We ran MS0 on a Mo_{Al} center in chalcopyrite copper aluminum ditelluride (substitution level 1/8) and found that its net spin magnetisation per cell is 1 Bohr magnetons and its largest on-site spin moment is 0.804 Bohr magnetons. We ran DFT (LDA) on an Y_{Ca} center in perovskite rubidium calcium hydride (with 25% yttrium) (remark: doubtful) and found that its net spin magnetisation per cell is 0.097 Bohr magnetons and its largest on-site spin moment is 0.058 Bohr magnetons. We ran HISS on a neutral Pt vacancy in Fe2PtNi (space group I4/mmm) (32-atom cell) (remark: doubtful) and found that its net spin magnetisation per cell is 59.48 Bohr magnetons. When a neutral F vacancy in Cs2TeO2F4 (space group C2/m) (36-atom cell) is calculated with DFT-r2SCAN, the net spin magnetisation per cell is 1 Bohr magnetons and the largest on-site spin moment is 0.307 Bohr magnetons. We ran r2SCAN+rVV10 on a B_{S} center in sulfur trioxide (SO3) (space group P21/c) (substitution level 1/8) and found that its net spin magnetisation per cell is 3 Bohr magnetons and its largest on-site spin moment is 1.074 Bohr magnetons. When a Cl_{O} center (site 1 of 7) in Y3TaO7 (yttrium tantalum oxide) (space group P-1) (substitution level 1/28) is calculated with BEEF-vdW, the net spin magnetisation per cell is 1 Bohr magnetons and the largest on-site spin moment is 0.576 Bohr magnetons. We ran DFT-PBEsol on a Mn_{Cd} center in chalcopyrite cadmium silicon phosphide (substitution level 1/10) and found that its net spin magnetisation per cell is 5 Bohr magnetons and its largest on-site spin moment is 3.914 Bohr magnetons. When a Bi_{S} center (6-fold site) in RaMg2S3 (radium magnesium sulfide) (space group Immm) (substitution level 1/27) is calculated with r2SCAN+D3(BJ)-ATM, the net spin magnetisation per cell is 1 Bohr magnetons and the largest on-site spin moment is 0.325 Bohr magnetons. When a neutral Li_{i} center in CsGeO6I (space group P312) (supercell size: 27 atoms) is calculated with DFT-r2SCAN, the net spin magnetisation per cell is 1 Bohr magnetons and the largest on-site spin moment is 0.135 Bohr magnetons. We ran rev-vdW-DF2 on an Ag_{Se} center in beta-gallium selenide (space group P63/mmc) (substitution level 1/16) (remark: doubtful: the moment doesn't fit the electron count, so bands are partly filled on this k-mesh) and found that its net spin magnetisation per cell is 0.777 Bohr magnetons and its largest on-site spin moment is 0.074 Bohr magnetons. We ran DFT-r2SCAN on a neutral O_{i} center in NaFeAlH6 (sodium iron aluminum hydride) (space group P312) (supercell size: 72 atoms) and found that its net spin magnetisation per cell is 2 Bohr magnetons. We ran PBEsol+SOC on a Mn_{Ti} center in ilmenite nickel titanate (with 25% manganese) (remark: not the ground state; doubtful: the moment doesn't fit the electron count, so bands are partly filled on this k-mesh) and found that its net spin magnetisation per cell is 8.832 Bohr magnetons, its largest on-site spin moment is 2.501 Bohr magnetons and its magnitude of the largest atomic orbital magnetic moment is 0.152 Bohr magnetons.